| Compound | Symmetry | Case | Method | Result |
|---|---|---|---|---|
| TbYCr₂O₈ | F222, no. 22 | - | r2SCAN+U | effective electron mass in the a direction 2.3 m_0; electron m* (∥ b) 7.0 m_0; electron effective mass me* along the c direction 7.2 m_0 |
| BaB2O4 | Imma | - | r2SCAN | ⟨q_Bader⟩(Ba) 1.65 e; ⟨q_Bader⟩(B) 2.43 e; ⟨q_Bader⟩(O) -1.63 e |
| NiCuZn | C2/c, no. 15 | - | r2SCAN | dNN(Ni–Zn) 2.49 Å; dNN(Cu–Zn) 2.50 Å |
| Pt₂PdSn | P4/mmm, no. 123 | 119Sn nuclear gamma resonance (NGR) spectrum | r2SCAN | Sn isomer shift relative to CaSnO₃ or SnO₂ 1.51 mm/s; nuclear quadrupole splitting of Sn 0.02 mm/s; main component Vzz of the EFG tensor at Sn -0.21 ×10²¹ V/m²; ηQ(Sn) 0.00 |
| RbK₂IrO₂ | Pnnm, no. 58 | - | r2SCAN shifted to the HSE06 gap | direct absorption onset at α = 1 μm⁻¹ 2.77 eV; theoretical excess of the optical onset over the energy gap 0.02 eV; direct absorption onset at α = 10 μm⁻¹ 3.52 eV; α_dir(589 nm) 0.00 per μm; ideal solar cell efficiency η (thickness L = 0.5 μm, direct absorption) 5.5 % |
| LaCuTa₂O₇Cl | P4/mmm, no. 123 | - | r2SCAN+U | magnetization M 0.00 μ_B/atom |
| Cs₂BeTiS₄ | Fddd, no. 70 | - | HSE06 | theoretical bandgap energy 3.20 eV |
| KMg₄Bi₃ | P4/mmm, no. 123 | - | r2SCAN+rVV10 | theoretical smallest same-k valence-to-conduction gap with SOC 0.45 eV |
| BaLuCuSe₂S | Cmcm, no. 63 | - | r2SCAN | 5p-projected electron count per Ba site in the occupied bands 6.0; normalized first moment of the occupied Ba 5p projected density of states about the VBM -13.13 eV; 5d-projected electron count per Lu site in the occupied bands 2.0; 4f-projected electron count per Lu site in the occupied bands 14; normalized first moment of the occupied Lu 4f projected density of states about the VBM -4.81 eV; 3d-projected electron count per Cu site in the occupied bands 9.7 |
| URh₅Zn₂ | I4/mmm, no. 139 | - | r2SCAN | magnetization 0.050 T; DOS spin polarization at EF -19 % |
| Sc₆CO₅ | C2/m, no. 12 | - | r2SCAN | E_form -2.87 eV per atom |
| C₂H₁₀CeCl₃O₃ | P-1, no. 2 | - | r2SCAN+rVV10 | C24 -3.6 GPa; C25 -0.1 GPa; C26 -1.3 GPa; C34 3.3 GPa; C35 5.2 GPa; C36 -0.6 GPa |
| Ag₆Br₅Cl | P3m1, no. 156 | - | r2SCAN+rVV10 | E_form -0.40 eV per atom |
| La₃Rh₄Zn₇ | C2/m, no. 12 | - | r2SCAN | ε2^inter(3 eV) 13; ε2^inter(5 eV) 6.8 |
| Ca₂Au₃Ga₆ | P-62m, no. 189 | - | r2SCAN | E_form -0.54 eV per atom |
| K₂TlPu₃O₁₂ | R-3m, no. 166 | - | r2SCAN | mh* (ab plane) 5.2 m_0; c-axis hole effective mass 2.1 m_0 |